DFT results

Calculations on the surface reaction CH3C(ads) + O(ads) → CH2C(ads) + OH(ads) on Ru(10-11) with rev-vdW-DF2 yield a stretched C-H bond length in the TS geometry (bond breaking) of 1.58 angstrom, a TS H···O distance (bond formation) of 1.14 angstrom, a rigid-slab imaginary frequency at the first-order saddle point, given as a positive number of 1152 cm-1, a total net Bader charge of the adsorbed species in the TS geometry of -1.17 e and a change in forward activation energy on including zero-point energy of -0.16 eV.
Calculations on the reaction MoH2(EtCp)2* + O* → MoH2(cyclo[C(CHCH3)CHCHCHCH])(EtCp)* + OH* on Mo(110) with rev-vdW-DF2 yield a stretched C-H bond length in the TS geometry (bond breaking) of 1.52 angstrom, a TS H···O distance (bond formation) of 1.17 angstrom, a rigid-slab imaginary frequency at the first-order saddle point, given as a positive number of 1106 cm-1, a total net Bader charge of the adsorbed species in the TS geometry of -2.36 e and a change in forward activation energy on including zero-point energy of -0.13 eV.
Calculations on the reaction Rh(acac)3* → Rh(CH3C(O)CHC(CH2)O)(acac)2* + H* on Rh(111) precovered with 10.2 Si per nm² (1.57 nm² cell, acac: acetylacetonate) with rev-vdW-DF2 (remark: the barrier may be too high, as the path starts above the reactants' lowest state; the surface itself rearranges) yield a stretched C-H bond length in the TS geometry (bond breaking) of 1.57 angstrom, a rigid-slab imaginary frequency at the first-order saddle point, given as a positive number of 855 cm-1, a total net Bader charge of the adsorbed species in the TS geometry of -2.10 e and a change in forward activation energy on including zero-point energy of -0.21 eV.